Within DFT-PBE, a (110) slab of IrNi2Cu intermetallic in Pmmm (6.4 Å film) is found to have a specific surface energy of 1.87 J/m². A (001) slab of face-centered cubic technetium (3.9 Å film) was studied in PBE+rVV10L (remark: doubtful: it includes the strain energy of another functional's geometry), where its specific surface energy equals 3.21 J/m². A (010) slab of TaWMo intermetallic in Amm2 (9.0 Å film) was studied in EAM (force field), where its specific surface energy equals 2.25 J/m². A (010) slab of TiPtCuAl3 intermetallic in Amm2 (3.7 Å film) was studied in PET-OMat-S (machine-learned potential), where its specific surface energy equals 1.57 J/m². Within PET-OMat-S (machine-learned potential), the (11-20) surface of ScGaN2 in P3m1 (5.0 Å film) is found to have a specific surface energy of 1.41 J/m². A (11-20) slab of MnSiSb2 in P3m1 (8.1 Å film) was studied in DFT (LDA) (remark: doubtful: it includes the strain energy of another functional's geometry), where its specific surface energy equals 0.42 J/m². The (11-20) surface of GaAlNAs in R3m (7.1 Å film) was studied in PET-OMat-S (machine-learned potential), where its specific surface energy equals 0.10 J/m². A (001) slab of fcc ruthenium (15.1 Å film) was studied in DFT-PBE (remark: doubtful: it includes the strain energy of another functional's geometry), where its specific surface energy equals 3.04 J/m². A (100) slab of titanium vanadium oxide (TiVO4) in Cmmm (9.8 Å film) was studied in MACE-MPA-0 (machine-learned potential), where its specific surface energy equals 0.48 J/m². Within DFT (LDA), a (100) slab of rutile vanadium dioxide in P42/mnm (6.8 Å film) (remark: doubtful: it includes the strain energy of another functional's geometry) is found to have a specific surface energy of 1.20 J/m². A (110) slab of B2 ScRh (9.0 Å film) was studied in DFT-PBEsol, where its specific surface energy equals 1.79 J/m². A (100) slab of beta-BaZn2P2 (7.9 Å film) was studied in DFT-PBEsol, where its specific surface energy equals 0.88 J/m².